1. CuPt-ordered GaAlAs2: r2SCAN lowest principal piezoelectric d coefficient (E ∥ polar axis) -0.7 pC/N, maximum thickness-shear electromechanical coupling coefficient k² 0.4 %, maximum effective transverse piezoelectric coefficient e31,f 0.16 C/m², maximum energy harvesting figure of merit e31,f²/ε 0.2 GPa